Relaxed structures from a DFT study of these cases:
- Au on Si's site with added H near the interface of SiO2 on Si(001)
- Au on Si's site near the interface of SiO2 on Si(001)

They can include metastable forms and reference structures, such as a clean host or a free molecule. Learned potentials proposed many of the starting structures, and made any amorphous part.

A periodic cell (AuH6O86Si165, net moment 1 μB), relaxed in r2SCAN:
258
Lattice="12.1738 0 0 0 12.1738 0 -0.3008 0.1299 29.8115" pbc="T T T"
O 0.982 8.321 -0.001
O 5.987 6.063 0.102
Si 9.373 11.242 0.105
O 3.826 1.381 0.207
Si 2.477 8.944 0.403
Si 2.275 0.918 0.534
O 10.432 10.082 0.472
Si 4.498 5.546 0.639
Si 11.743 7.67 0.628
Si 7.129 10.557 0.623
Si 5.303 1.915 0.696
Si 11.924 3.903 0.727
Si 7.474 6.61 0.671
Si 9.576 3.278 0.887
O 9.892 0.298 1.005
Si 2.336 10.976 1.677
Si 3.533 7.334 1.824
Si 6.128 0.071 1.918
Si 1.132 2.428 1.942
Si 7.217 8.582 1.93
Si 10.921 9.424 1.918
Si 8.429 4.958 2.032
Si 12.118 5.862 1.979
Si 4.836 3.729 2.069
Si 9.677 1.387 2.211
Si 4.187 11.553 3.14
Si 5.34 8.003 3.241
Si 0.528 10.408 3.158
Si 2.934 3.134 3.312
Si 1.779 6.633 3.258
Si 9.053 9.087 3.326
Si 7.82 0.681 3.426
Si 11.599 1.772 3.439
Si 6.659 4.276 3.408
Si 10.263 5.547 3.382
Si 1.137 8.542 4.54
Si 3.561 1.212 4.556
Si 6.007 6.17 4.641
Si 4.763 9.8 4.626
Si 10.896 3.667 4.682
Si 2.378 4.909 4.721
Si 8.454 10.956 4.664
Si -0.037 12.1 4.715
Si 7.221 2.471 4.784
Si 9.665 7.337 4.755
Si 1.792 0.599 6.007
Si 5.348 1.823 6.016
Si 0.533 4.296 6.043
Si 4.217 5.517 6.038
Si 11.533 7.966 6.017
Si 2.943 9.149 5.97
Si 6.604 10.368 6.007
Si 10.271 11.551 6.042
Si 9.089 3.057 6.067
Si 7.815 6.729 6.057
Si 9.682 1.218 7.4
Si 1.151 2.439 7.358
Si 4.793 3.661 7.378
Si 8.457 4.888 7.394
Si -0.062 6.128 7.386
Si 3.581 7.344 7.374
Si 7.212 8.559 7.401
Si 10.888 9.753 7.415
Si 2.37 10.962 7.375
Si 5.997 12.189 7.385
Si 7.835 0.633 8.743
Si 11.508 1.847 8.745
Si 2.967 3.049 8.726
Si 6.637 4.248 8.734
Si 10.283 5.518 8.748
Si 1.765 6.715 8.74
Si 0.539 10.401 8.749
Si 5.402 7.931 8.765
Si 9.044 9.15 8.766
Si 4.178 11.564 8.751
Si -0.066 0.049 10.129
Si 3.564 1.229 10.104
Si 7.252 2.457 10.126
Si 10.914 3.69 10.104
Si 2.39 4.872 10.084
Si 6.039 6.071 10.091
Si 9.627 7.307 10.122
Si 1.13 8.55 10.068
Si 4.783 9.752 10.121
Si 8.439 10.991 10.114
Si 5.402 1.833 11.45
Si 4.232 5.436 11.445
Si 11.474 7.956 11.425
Si 2.939 9.102 11.449
Si 1.751 0.642 11.512
Si 9.09 3.112 11.482
Si 0.593 4.278 11.471
Si 7.824 6.676 11.52
Si 6.602 10.382 11.472
Si 10.262 11.628 11.47
Si 0.019 6.154 12.735
Si 3.514 7.213 12.747
Si 9.695 1.304 12.839
Si 7.138 8.527 12.804
Si 10.815 9.761 12.781
Si 2.305 10.915 12.803
Si 5.986 12.211 12.834
Si 1.203 2.489 12.917
Si 4.841 3.631 12.851
Si 8.509 4.887 12.939
Si 8.96 9.187 14.13
Si 0.461 10.299 14.149
Si 4.122 11.543 14.14
Si 7.822 0.752 14.155
Si 11.507 1.913 14.245
Si 10.457 5.584 14.225
Si 5.282 7.933 14.173
Si 3.071 3.057 14.309
Si 6.615 4.229 14.29
Au 1.736 6.824 14.321
Si 8.341 11.066 15.424
Si 5.98 6.158 15.499
Si 9.749 7.449 15.485
Si -0.127 12.143 15.456
Si 3.583 1.113 15.626
Si 4.711 9.758 15.561
Si 10.963 3.747 15.654
Si 2.57 4.927 15.661
Si 0.925 8.579 15.729
Si 7.167 2.39 15.758
Si 7.951 6.602 16.652
Si 1.764 0.137 16.828
Si 6.41 10.91 16.766
Si 10.206 11.494 16.759
Si 8.913 3.569 16.89
Si 2.773 9.396 16.891
Si 5.531 1.044 16.998
Si 0.706 4.393 16.972
Si 11.165 8.585 17.044
O 8.299 5.074 17.129
Si 4.36 5.577 17.086
O 10.562 10.043 17.446
O 2.373 10.9 17.408
O 0.352 5.842 17.625
H 9.926 0.305 17.838
H 4.883 4.387 17.826
O 7.819 7.62 17.92
O 1.219 0.856 18.183
O 3.06 8.452 18.218
O 6.883 10.163 18.165
O 1.072 3.45 18.263
O 9.25 3.116 18.43
O 11.271 7.888 18.515
Si 4.143 7.329 18.693
Si 7.027 8.69 18.827
Si 11.678 6.376 18.888
O 10.345 5.49 19.031
O 5.531 8.109 19.019
Si 1.588 2.147 19.067
Si 4.614 1.347 19.208
O 3.202 2.19 19.25
Si 9.664 4.152 19.615
O 4.345 12.024 19.818
O 5.631 2.143 20.192
O 0.421 6.328 20.199
O 3.706 6.729 20.163
O 7.853 8.832 20.205
O 8.377 4.614 20.448
O 0.798 2.005 20.475
O 10.76 3.427 20.518
H 2.142 11.01 20.58
O 6.056 5.719 20.81
O 10.6 0.883 21.146
O 8.01 1.49 21.081
H 2.406 7.968 21.127
O 8.72 11.162 21.124
Si 3.468 11.392 21.055
Si 11.543 2.211 21.203
Si 4.697 6.361 21.413
Si 6.553 2.033 21.516
Si 7.254 4.921 21.54
Si 8.132 9.712 21.533
Si 9.116 0.455 21.65
Si 0.542 6.931 21.688
O 4.209 10.1 21.689
O 1.721 8.027 21.801
O 6.711 3.517 22.144
O 11.32 7.635 22.075
O 3.343 0.353 22.208
O 5.07 7.703 22.22
O 3.994 5.248 22.347
O 6.729 9.828 22.317
O 9.208 9.05 22.52
O 5.864 1.064 22.629
Si 5.243 9.265 22.595
O 11.777 2.657 22.741
O 0.783 5.658 22.658
O 7.772 5.843 22.769
Si 4.34 1.131 23.208
O 3.907 2.682 23.175
O 9.971 4.582 23.211
Si 10.391 8.24 23.233
O 9.026 0.54 23.267
Si 3.875 4.226 23.597
Si 10.995 3.517 23.868
Si 8.949 5.657 23.865
O 9.723 7.049 24.116
Si 1.077 5.294 24.195
O 11.293 9.149 24.232
O 4.993 9.437 24.197
O 2.453 4.48 24.311
O 11.297 0.241 24.462
Si 9.845 0.936 24.592
O 4.253 0.445 24.68
O 5.044 4.507 24.691
O 10.087 2.525 24.76
O -0.099 4.324 24.761
O 1.148 6.661 25.039
O 1.7 11.994 24.96
O 4.812 7.051 25.129
O 8.38 5.109 25.265
Si 5.442 8.505 25.449
O 7.07 8.485 25.601
Si 0.224 12.161 25.604
Si 11.185 9.381 25.841
Si 3.092 12.274 25.756
O 9.059 0.438 25.89
Si 4.947 5.621 25.863
O 9.592 9.429 26.103
O -0.239 10.755 26.304
Si 1.123 7.375 26.486
O 2.268 8.52 26.505
O 0.319 1.323 26.56
O 11.87 8.138 26.643
Si 8.076 9.258 26.619
O 2.917 1.395 26.725
Si 7.747 5.07 26.743
O 3.315 11.004 26.728
O 3.674 5.264 26.771
O 6.279 5.743 26.759
O 7.453 10.743 26.816
O 4.828 8.973 26.878
O 7.458 3.546 27.18
Si 8.277 12.086 27.179
Si 3.333 9.477 27.253
Si 1.564 1.928 27.451
O 1.756 3.549 27.613
O 1.383 6.209 27.602
O 7.271 1.026 27.757
Si 2.478 5.008 27.815
O 8.737 5.865 27.757
O 8.174 8.463 28.022
Si 7.29 2.509 28.399
O 9.329 11.72 28.352
Si 8.747 7.144 28.788
O 3.033 9.38 28.844
O 1.281 1.207 28.877
H -0.152 4.274 29.129
O 5.9 2.609 29.241
H 6.04 10.469 29.193
O 8.57 2.788 29.34
O 3.165 5.148 29.279
O 10.278 7.413 29.317

A periodic cell (AuH6O86Si165, charge +1), relaxed in r2SCAN:
258
Lattice="12.1738 0 0 0 12.1738 0 -0.3008 0.1299 29.8115" pbc="T T T"
O 0.964 8.338 0.008
O 5.973 6.085 0.109
Si 9.36 11.262 0.111
O 3.81 1.403 0.216
Si 2.461 8.96 0.4
Si 2.259 0.938 0.535
O 10.414 10.097 0.481
Si 4.484 5.564 0.637
Si 11.725 7.688 0.633
Si 7.115 10.579 0.629
Si 5.291 1.937 0.693
Si 11.906 3.925 0.729
Si 7.463 6.629 0.672
Si 9.558 3.295 0.89
O 9.881 0.31 1.023
Si 2.322 10.996 1.677
Si 3.519 7.353 1.823
Si 6.114 0.095 1.923
Si 1.113 2.45 1.946
Si 7.207 8.604 1.934
Si 10.906 9.445 1.925
Si 8.414 4.977 2.037
Si 12.101 5.881 1.987
Si 4.823 3.75 2.071
Si 9.66 1.408 2.219
Si 4.171 11.579 3.142
Si 5.327 8.025 3.239
Si 0.514 10.435 3.161
Si 2.917 3.159 3.311
Si 1.765 6.658 3.258
Si 9.04 9.114 3.338
Si 7.801 0.706 3.437
Si 11.58 1.803 3.449
Si 6.643 4.298 3.413
Si 10.245 5.572 3.389
Si 1.124 8.568 4.541
Si 3.542 1.24 4.558
Si 5.994 6.195 4.643
Si 4.748 9.823 4.623
Si 10.874 3.698 4.697
Si 2.364 4.935 4.721
Si 8.441 10.985 4.68
Si 12.124 12.129 4.721
Si 7.202 2.497 4.795
Si 9.651 7.362 4.764
Si 1.777 0.632 6.014
Si 5.323 1.855 6.022
Si 0.521 4.327 6.046
Si 4.201 5.549 6.037
Si 11.522 7.993 6.02
Si 2.929 9.178 5.971
Si 6.583 10.39 6.011
Si 9.062 3.092 6.085
Si 7.799 6.753 6.066
Si 10.264 11.587 6.055
Si 5.977 0.041 7.38
Si 9.676 1.262 7.417
Si 1.144 2.478 7.37
Si 4.773 3.7 7.383
Si 8.431 4.923 7.423
Si -0.072 6.156 7.391
Si 3.564 7.373 7.376
Si 7.189 8.581 7.407
Si 10.877 9.78 7.417
Si 2.354 10.99 7.375
Si 7.815 0.661 8.729
Si 2.956 3.098 8.742
Si 1.753 6.748 8.748
Si 11.509 1.901 8.766
Si 6.596 4.285 8.764
Si 10.278 5.545 8.758
Si 5.375 7.952 8.779
Si 9.026 9.176 8.758
Si 0.528 10.429 8.752
Si 4.16 11.594 8.752
Si -0.073 0.083 10.124
Si 3.567 1.271 10.096
Si 7.24 2.478 10.117
Si 10.922 3.746 10.149
Si 2.375 4.923 10.117
Si 5.988 6.109 10.143
Si 9.605 7.335 10.111
Si 1.117 8.578 10.076
Si 4.776 9.781 10.124
Si 8.419 11.02 10.092
Si 11.437 8.009 11.416
Si 10.234 11.679 11.44
Si 1.75 0.703 11.485
Si 5.407 1.847 11.451
Si 9.075 3.126 11.47
Si 0.612 4.355 11.548
Si 4.167 5.456 11.548
Si 7.815 6.689 11.519
Si 2.919 9.142 11.46
Si 6.6 10.405 11.467
Si 10.782 9.825 12.741
Si 9.682 1.328 12.834
Si -0.06 6.273 12.803
Si 3.569 7.345 12.833
Si 7.167 8.551 12.785
Si 2.33 10.991 12.764
Si 6.006 12.228 12.838
Si 1.217 2.516 12.931
Si 4.829 3.609 12.889
Si 8.469 4.877 12.918
Si 8.966 9.218 14.117
Si 0.459 10.392 14.051
Si 4.164 11.501 14.126
Si 7.84 0.754 14.177
Si 11.504 1.938 14.218
Si 10.382 5.554 14.21
Si 5.377 7.936 14.211
Si 6.622 4.209 14.298
Au 1.798 6.513 14.35
Si 3.103 2.906 14.35
Si 9.686 7.423 15.424
Si 0.988 8.542 15.367
Si 8.364 11.066 15.45
Si -0.112 12.193 15.441
Si 5.996 6.117 15.513
Si 10.974 3.754 15.641
Si 4.793 9.752 15.555
Si 3.621 0.99 15.661
Si 2.7 4.749 15.717
Si 7.186 2.387 15.782
Si 7.946 6.592 16.679
Si 2.82 9.221 16.726
Si 10.278 11.433 16.737
Si 11.247 8.456 16.842
Si 6.446 10.919 16.808
Si 1.78 12.178 16.83
Si 8.945 3.571 16.91
Si 5.562 1.035 17.029
Si 0.762 4.269 16.956
Si 4.459 5.427 17.134
O 8.347 5.081 17.151
O 10.775 9.954 17.247
O 2.192 10.641 17.241
O 0.541 5.704 17.687
H 10.029 0.122 17.921
H 5.128 4.307 17.862
O 7.823 7.613 17.939
O 3.03 8.245 18.028
O 0.983 3.198 18.169
O 6.908 10.157 18.195
O 1.345 0.62 18.272
O 11.448 7.815 18.318
O 9.309 3.129 18.441
Si 4.153 7.224 18.65
Si 7.002 8.669 18.841
Si 11.817 6.345 18.865
O 5.488 8.114 18.935
O 10.466 5.486 19.034
Si 1.588 2.002 19.068
Si 4.613 1.338 19.223
O 3.197 2.172 19.241
Si 9.73 4.172 19.625
O 4.33 12.001 19.801
O 3.728 6.66 20.117
O 5.617 2.13 20.212
O 0.512 6.45 20.2
O 7.799 8.792 20.234
O 8.437 4.667 20.43
O 0.793 1.915 20.473
O 10.802 3.414 20.529
H 2.135 11.013 20.604
O 6.078 5.721 20.801
O 10.586 0.857 21.137
O 8 1.451 21.062
O 8.72 11.124 21.119
Si 3.474 11.392 21.063
Si 11.546 2.17 21.21
Si 4.697 6.349 21.392
Si 6.566 2.031 21.522
Si 7.291 4.938 21.521
H 2.059 8.641 21.486
Si 8.106 9.69 21.549
Si 9.105 0.423 21.646
Si 0.577 6.95 21.732
O 4.17 10.075 21.691
O 11.35 7.699 22.038
O 1.856 7.887 22.043
O 6.766 3.522 22.113
O 3.368 0.359 22.201
O 5.082 7.696 22.186
O 4.011 5.234 22.334
O 6.701 9.848 22.322
O 9.178 9.014 22.531
Si 5.226 9.248 22.594
O 5.877 1.085 22.653
O 11.783 2.613 22.746
O 0.727 5.641 22.663
O 7.8 5.849 22.761
Si 4.349 1.142 23.22
O 3.9 2.685 23.176
O 9.976 4.55 23.203
Si 10.403 8.241 23.222
O 9.014 0.514 23.26
Si 3.874 4.231 23.594
Si 10.996 3.484 23.866
Si 8.974 5.644 23.857
O 9.784 7.019 24.094
Si 1.058 5.281 24.199
O 11.283 9.163 24.228
O 4.967 9.421 24.191
O 2.45 4.496 24.297
O 11.281 0.222 24.464
Si 9.828 0.916 24.589
O 4.244 0.447 24.684
O 5.04 4.5 24.693
O 10.073 2.503 24.753
O -0.097 4.287 24.762
O 1.115 6.648 25.041
O 1.688 11.996 24.958
O 4.803 7.044 25.128
O 8.396 5.121 25.264
Si 5.426 8.5 25.449
O 7.053 8.494 25.598
Si 0.211 12.158 25.607
Si 11.171 9.383 25.84
Si 3.078 12.276 25.757
O 9.036 0.427 25.886
Si 4.944 5.616 25.864
O 9.576 9.432 26.096
O -0.248 10.753 26.311
Si 1.104 7.374 26.482
O 2.248 8.52 26.496
O 0.305 1.322 26.56
O 11.851 8.137 26.641
Si 8.061 9.264 26.617
O 2.902 1.397 26.727
Si 7.751 5.074 26.737
O 3.3 11.004 26.725
O 3.673 5.259 26.776
O 6.281 5.743 26.752
O 7.437 10.745 26.831
O 4.808 8.969 26.876
O 7.462 3.549 27.174
Si 3.313 9.477 27.246
Si 8.26 12.092 27.184
Si 1.549 1.935 27.448
O 1.744 3.555 27.614
O 1.376 6.214 27.602
O 7.256 1.034 27.762
Si 2.47 5.012 27.814
O 8.732 5.869 27.763
O 8.161 8.466 28.019
Si 7.278 2.52 28.396
O 9.316 11.74 28.36
Si 8.736 7.151 28.786
O 3.011 9.385 28.839
O 1.264 1.221 28.881
H -0.165 4.299 29.134
O 5.886 2.626 29.238
H 6.02 10.49 29.203
O 8.551 2.8 29.35
O 3.152 5.159 29.283
O 10.263 7.427 29.326

A periodic cell (AuH6O86Si165, charge +1), relaxed in r2SCAN:
258
Lattice="12.1738 0 0 0 12.1738 0 -0.3008 0.1299 29.8115" pbc="T T T"
O 0.944 8.343 0.002
O 5.954 6.096 0.095
Si 9.338 11.258 0.127
O 3.787 1.412 0.206
Si 2.441 8.963 0.393
Si 2.239 0.94 0.53
O 10.384 10.082 0.482
Si 4.467 5.571 0.624
Si 11.71 7.688 0.629
Si 7.09 10.586 0.625
Si 5.271 1.946 0.671
Si 11.881 3.929 0.716
Si 7.444 6.637 0.659
Si 9.535 3.295 0.88
O 9.872 0.296 1.045
Si 2.296 11.001 1.67
Si 3.494 7.356 1.813
Si 6.086 0.106 1.909
Si 1.087 2.457 1.934
Si 7.18 8.61 1.924
Si 10.882 9.441 1.926
Si 8.391 4.982 2.023
Si 12.078 5.881 1.982
Si 4.802 3.757 2.054
Si 9.637 1.415 2.218
Si 4.142 11.592 3.129
Si 5.297 8.036 3.226
Si 0.484 10.448 3.154
Si 2.891 3.174 3.293
Si 1.738 6.67 3.251
Si 9.008 9.122 3.331
Si 7.769 0.72 3.424
Si 11.554 1.821 3.445
Si 6.617 4.31 3.397
Si 10.217 5.583 3.378
Si 3.51 1.256 4.542
Si 1.092 8.582 4.532
Si 5.96 6.206 4.625
Si 4.714 9.836 4.608
Si 10.841 3.713 4.692
Si 2.333 4.946 4.709
Si 8.404 10.997 4.664
Si 12.088 12.144 4.713
Si 7.169 2.511 4.779
Si 9.617 7.371 4.755
Si 1.744 0.653 5.998
Si 5.29 1.874 6.004
Si 0.488 4.345 6.037
Si 4.168 5.566 6.021
Si 7.76 6.764 6.048
Si 11.486 8.013 6.009
Si 2.894 9.197 5.959
Si 6.544 10.408 5.994
Si 10.219 11.606 6.042
Si 9.023 3.107 6.074
Si 5.937 0.062 7.363
Si 9.624 1.276 7.408
Si 1.106 2.494 7.357
Si 4.735 3.717 7.365
Si 8.382 4.937 7.41
Si 12.06 6.175 7.378
Si 3.525 7.39 7.358
Si 7.148 8.594 7.38
Si 10.835 9.804 7.403
Si 2.321 11.016 7.36
Si 7.759 0.686 8.728
Si 11.463 1.911 8.743
Si 2.922 3.117 8.725
Si 10.229 5.562 8.738
Si 1.712 6.769 8.73
Si 8.976 9.193 8.731
Si 0.489 10.466 8.731
Si 4.122 11.63 8.738
Si 6.544 4.307 8.755
Si 5.336 7.976 8.758
Si 1.075 8.613 10.04
Si 12.066 0.114 10.121
Si 3.528 1.304 10.098
Si 7.164 2.503 10.122
Si 10.864 3.75 10.114
Si 2.324 4.936 10.094
Si 5.931 6.136 10.13
Si 9.55 7.355 10.085
Si 4.747 9.816 10.092
Si 8.371 11.031 10.071
Si 9.02 3.135 11.44
Si 11.397 8.014 11.366
Si 2.882 9.202 11.409
Si 10.193 11.668 11.411
Si 1.712 0.76 11.493
Si 5.335 1.899 11.492
Si 0.549 4.343 11.502
Si 4.098 5.501 11.533
Si 7.759 6.715 11.503
Si 6.554 10.438 11.458
Si -0.054 6.281 12.721
Si 10.758 9.818 12.718
Si 2.311 11.043 12.737
Si 5.971 0.086 12.849
Si 9.613 1.315 12.78
Si 3.474 7.415 12.789
Si 7.107 8.579 12.773
Si 4.722 3.683 12.927
Si 8.418 4.889 12.881
Si 1.154 2.562 12.966
Si 0.465 10.361 14.003
Si 10.369 5.551 14.123
Si 8.935 9.215 14.094
Si 4.113 11.582 14.135
Si 7.818 0.764 14.191
Si 11.418 1.872 14.174
Si 5.286 7.993 14.193
Si 6.565 4.249 14.28
Au 1.76 6.5 14.33
Si 2.981 3.099 14.455
Si 9.683 7.398 15.361
Si 1.098 8.577 15.374
Si -0.14 12.139 15.431
Si 10.752 3.675 15.544
Si 5.998 6.191 15.474
Si 8.385 11.061 15.451
Si 4.76 9.823 15.564
Si 3.562 1.097 15.667
Si 7.088 2.405 15.771
Si 2.634 4.979 15.979
O 11.947 3.778 16.659
Si 7.941 6.632 16.652
Si 11.325 8.333 16.723
Si 1.738 0.117 16.819
Si 2.82 9.353 16.812
Si 6.456 10.946 16.782
Si 10.314 11.294 16.769
Si 8.796 3.592 16.89
Si 5.522 1.028 17.014
O 8.265 5.121 17.184
Si 4.545 5.564 17.173
O 10.831 9.798 17.242
O 2.202 10.786 17.326
Si 0.949 4.512 17.529
H 5.168 4.433 17.923
O 7.799 7.683 17.882
H 10.088 12.11 17.989
O 11.71 7.517 18.056
O 3.052 8.358 18.1
O 1.233 0.894 18.155
O 6.938 10.223 18.183
O 9.267 3.124 18.383
O 1.438 3.479 18.686
Si 4.196 7.334 18.692
Si -0.184 6.109 18.806
Si 7.033 8.739 18.831
O 10.534 5.417 19.042
O 5.514 8.229 19.011
Si 1.706 1.998 19.239
Si 4.767 1.188 19.282
O 3.297 1.863 19.451
Si 9.767 4.101 19.594
O 4.631 11.836 19.876
O 3.772 6.702 20.13
O 5.761 2.064 20.205
O 0.583 6.451 20.177
O 7.87 8.812 20.201
O 10.839 3.259 20.431
O 8.505 4.618 20.441
H 2.283 11.053 20.484
O 0.851 1.763 20.588
O 6.123 5.7 20.762
O 8.11 1.493 21.136
O 8.695 11.128 21.139
Si 3.609 11.313 21.053
O 10.643 0.758 21.227
Si 11.58 2.085 21.238
Si 4.742 6.307 21.382
Si 7.339 4.931 21.5
H 2.175 8.568 21.515
Si 8.12 9.676 21.548
Si 6.651 2.03 21.558
Si 9.141 0.389 21.706
Si 0.601 6.937 21.713
O 4.143 9.933 21.707
O 11.377 7.701 22.006
O 6.791 3.536 22.121
O 1.883 7.848 22.077
O 3.499 0.269 22.201
O 5.138 7.606 22.248
O 4.039 5.163 22.275
O 6.701 9.794 22.301
O 9.198 9.006 22.525
O 0.702 5.623 22.647
Si 5.245 9.17 22.613
O 5.958 1.096 22.697
O 11.784 2.623 22.745
O 7.832 5.867 22.729
Si 4.416 1.108 23.23
O 3.915 2.636 23.16
O 9.977 4.539 23.198
Si 10.433 8.233 23.198
O 9.014 0.447 23.318
Si 3.884 4.19 23.557
Si 8.989 5.65 23.842
Si 10.998 3.482 23.868
O 9.82 7.012 24.076
O 2.453 4.466 24.241
Si 1.065 5.264 24.176
O 11.307 9.159 24.206
O 4.992 9.391 24.203
O 11.308 0.222 24.458
Si 9.852 0.902 24.614
O 4.284 0.438 24.704
O 10.076 2.495 24.749
O 5.037 4.484 24.664
O -0.092 4.284 24.763
O 1.152 6.628 25.021
O 1.718 11.989 24.952
O 4.798 7.026 25.142
O 8.391 5.138 25.247
Si 5.436 8.473 25.467
O 7.065 8.466 25.61
Si 0.238 12.144 25.596
Si 4.935 5.584 25.848
Si 11.188 9.371 25.818
Si 3.103 12.268 25.762
O 9.087 0.434 25.931
O 9.593 9.418 26.078
O -0.226 10.737 26.294
O 0.319 1.308 26.548
Si 1.119 7.359 26.459
O 2.262 8.508 26.487
O 11.864 8.119 26.612
Si 8.078 9.258 26.606
O 2.914 1.384 26.737
Si 7.749 5.067 26.722
O 6.268 5.707 26.745
O 3.317 10.992 26.726
O 3.661 5.214 26.751
O 7.453 10.741 26.804
O 4.818 8.951 26.891
O 7.481 3.535 27.154
Si 3.319 9.465 27.246
Si 8.262 12.087 27.19
Si 1.553 1.92 27.446
O 1.735 3.539 27.615
O 1.378 6.202 27.585
O 7.24 1.025 27.749
Si 2.463 4.996 27.8
O 8.716 5.871 27.753
O 8.174 8.479 28.018
Si 7.265 2.513 28.378
O 9.298 11.736 28.38
Si 8.726 7.152 28.778
O 2.999 9.38 28.836
O 1.247 1.209 28.875
H -0.188 4.311 29.122
O 5.866 2.629 29.21
H 6.01 10.501 29.188
O 8.528 2.787 29.346
O 3.147 5.158 29.265
O 10.253 7.418 29.322
